Calculations on the (110) surface of Ag2AlBSe4 in I-4 with DFT-r2SCAN yield a surface energy of 0.5 J m⁻².
With DFT-r2SCAN, we obtain for AlBO3 in Cc (remark: without LO-TO splitting) a highest Γ-point phonon frequency of 1279 cm⁻¹.